Calculated properties

A (0001)-oriented surface of TeS2 (space group #166) was studied in r²SCAN+rVV10, where its surface energy equals 0.15 J/m².
Pd3ZnO7 (space group #148) (temperature: 300) was studied in Boltzmann equation in r²SCAN, where its mean lattice thermal conductivity at 300 K by the Boltzmann equation in r2SCAN equals 37.20 W/(m K), its lattice thermal conductivity in r2SCAN at 300 K in the worst direction equals 8.08 W/(m K), its ratio of the lattice thermal conductivity in r2SCAN at 300 K in the best direction to that in the worst equals 6.4, its mean width of the phonons, as a share of their frequency, in r2SCAN at 300 K equals 0.6 % and its share of the lattice thermal conductivity that is tunnelling between modes at 300 K by the Boltzmann equation in r2SCAN equals 1.00 %.
A (100)-oriented surface of OF2 (space group #44) was studied in r²SCAN+rVV10, where its ionization potential equals 8.08 eV.
Within r²SCAN, Cs7Pb7O12B (space group #146) is found to have a density of 5.94 g/cm³, an energy above competing phases of 45 meV/atom and a cohesive energy of 3.89 eV/atom.
rock-salt MgO was studied in DD-r²SCANH, where its excess of the least direct gap over the band gap by DD-r2SCANH equals 0.00 eV.
In4MnZnO8 (space group #216) was studied in r²SCAN+U, where its net magnetic moment equals 0.00 μB per atom.
AlZnHgCuTe4 (space group #82) was studied in HSE06 with spin-orbit coupling, where its excess of the least direct gap over the band gap by HSE06 with spin-orbit coupling equals 0.00 eV and its narrowing of HSE06's band gap by spin-orbit coupling equals 0.25 eV.
Within r²SCAN, a (10-17)-oriented surface of Y5N3S2 (space group #166) is found to have a work function of 2.35 eV.
Within r²SCAN, the (102) surface of Sc4GaGe3O4 (space group P-4m2) is found to have a surface energy of 0.93 J/m².
Ti4BaO9 (space group #59) was studied in HSE, where its lattice thermal conductivity along a at 300 K by the Boltzmann equation in HSE06 equals 3.31 W/(m K), its lattice thermal conductivity along b at 300 K by the Boltzmann equation in HSE06 equals 1.57 W/(m K), its lattice thermal conductivity along c at 300 K by the Boltzmann equation in HSE06 equals 1.92 W/(m K), its free path beyond which half of the heat is carried at 300 K by the Boltzmann equation in HSE06 equals 1.8 nm, its mean lattice thermal conductivity with one isotope of each element at 300 K by the Boltzmann equation in HSE06 equals 2.28 W/(m K) and its share of the heat-carrying phonons' scattering that is by four-phonon collisions at 300 K by the Boltzmann equation in HSE06 equals 12.1 %. Experiment gives it a thermal conductivity of 0.02 W/(cm K) (ceramic, 298 K).
CsInO2 (space group I-42d) was studied in r²SCAN+rVV10, where its bulk modulus equals 52 GPa.
Within r²SCAN+U+rVV10, V2TiCl6 (space group #162) is found to have a bulk modulus of 24 GPa.